GaAl2BN4 in I-4, at 9 GPa by r2SCAN -> volume 9.1 Å³/atom
YZnPO in P4/nmm by M06-HF -> calculated smallest direct gap 5.917 eV